First-principles data

Crystal & Symmetry & Functional & V/N [Å^3/atom] \\
\hline
Sc3CS2 & Immm & r2SCAN meta-GGA & 16 \\